When Dy2ScAlO6 in P2_1/c is calculated with DFT-r2SCAN (remark: 4f moments left out), the magnetic moment per atom is 0.00 μB/atom.
We ran DFT-r2SCAN on KLi2Ti4Si8O24 in P-1 and found that its ρ is 3.04 g/cc, its signed distance to the hull of all other phases (positive above) is 19 meV atom⁻¹, its cohesive energy per atom is 6.28 eV per atom and its density of states at the Fermi level is 0.03 per eV per atom.
When RuAsP in P2_12_12_1 is calculated with DFT-r2SCAN, the magnetic moment per atom is 0.00 μB/atom.
We ran r2SCAN+rVV10 on ThRu2Si in Cmcm and found that its magnetic moment per atom is 0.00 μB/atom.
When VS in Pmmn is calculated with r2SCAN+rVV10, the rigidity modulus is 64 GPa and the elastic modulus (E) is 156 GPa.
We ran DFT-HSE06 on Ag2S (silver(I) sulfide) in Pn-3m and found that its calculated E_g is 2.60 eV. Measurements on Ag2S (monoclinic, P21/c) find a band gap of 1.0 eV.
We ran DFT-r2SCAN on Zr3V2Sn3N in P6_3/mcm and found that its magnetic moment per atom is 0.00 μB/atom.
We ran HSEsol on CaLaTaO4F2 in P-1 and found that its enthalpy of formation is -3.63 eV per atom.
When a (001) slab of HfOs2Al2 in I4/mmm is calculated with DFT-r2SCAN, the work function φ is 3.22 eV.
We ran DFT-r2SCAN on a (001) slab of WNiPt in Ama2 (nonmagnetic calculation) and found that its surface energy per unit area is 2.82 J/m^2.
We ran DFT-PBEsol on In12Sn5Te12 in I-43m and found that its ρ is 5.64 g/cc and its signed distance to the hull of all other phases (positive above) is 38 meV atom⁻¹.
When Nb2Al2C in P6_3/mmc is calculated with DFT-r2SCAN, the rigidity modulus is 63.6 GPa and the elastic modulus (E) is 167 GPa.
When PoO2 in Pbca is calculated with DFT-r2SCAN, the ρ is 8.99 g/cc, the signed distance to the hull of all other phases (positive above) is 33 meV atom⁻¹ and the cohesive energy per atom is 3.67 eV per atom. Experiment gives PoO2 (cubic, Fm-3m) a density of 8.9 g/cm³ (298 K).
When Mn2Fe2BAs2 in I4/m is calculated with DFT-r2SCAN, the ρ is 7.19 g/cc, the signed distance to the hull of all other phases (positive above) is 138 meV atom⁻¹, the cohesive energy per atom is 4.18 eV per atom and the density of states at the Fermi level is 0.35 per eV per atom.
We ran the study of a defect (r2SCAN+rVV10, against HSE06's band edges, with one trapped carrier's self-interaction removed) on Li replacing Mg in ordered MgTe0.25Se0.75 in I-42m and found that its defect formation energy (DFE) with E_F at the center of the band gap, under defect-favoring growth conditions is 0.69 eV.
We ran DFT-r2SCAN on Sc3ZrN in R-3m and found that its ρ is 4.17 g/cc, its signed distance to the hull of all other phases (positive above) is 24 meV atom⁻¹, its cohesive energy per atom is 5.37 eV per atom and its density of states at the Fermi level is 0.54 per eV per atom.
We ran DD-r2SCANH with spin-orbit coupling on Zn3Se2S in Imm2 and found that its lowest direct band-to-band transition energy minus band gap in DD-r2SCANH is 0.00 eV.
We ran DFT-HSE06 on La11AgNb4O28 in Pm and found that its calculated min. direct gap is 2.10 eV, its calculated E_g (with SOC) is 2.08 eV, its ρ is 6.21 g/cc and its signed distance to the hull of all other phases (positive above) is 52 meV atom⁻¹.
When a (001) slab of Tl2WOS3 in Pnma (against: water) is calculated with band alignment (HSE06, as a correction to r2SCAN+rVV10), the HER driving force of conduction-band electrons at pH 7 from HSE06 is 1.29 eV, the depth of the valence band edge below the water oxidation level at pH 7 with the HSE06 hybrid functional is 0.61 eV and the lower of the HER and OER driving forces at pH 7 for the most stable facet (HSE06) is 0.61 eV.
When PbZn2O4 in Cmmm is calculated with r2SCAN+U, the enthalpy of formation is -1.21 eV per atom.
We ran r2SCAN+rVV10 on SrCaNCl in P21/m and found that its mean atomic volume is 20.7 Å³/atom.
When SrLa2Y5NiBi6S2 in P6_3mc is calculated with r2SCAN+rVV10, the ρ is 7.41 g/cc, the cohesive energy per atom is 4.80 eV per atom and the density of states at the Fermi level is 0.21 per eV per atom.
We ran DFT-r2SCAN on L21 YAg2In and found that its bulk elastic modulus is 85 GPa.
When Mn2FeRh4Sb in I4/mmm is calculated with DFT-r2SCAN, the largest site-resolved magnetic moment is 4.06 Bohr magnetons, the magnetization is 1.46 T, the Fermi-level spin polarization magnitude is 7 % and the magnetic energy difference ΔE = E_other − E_FM (lowest-energy other order) is 37 meV per magnetic atom.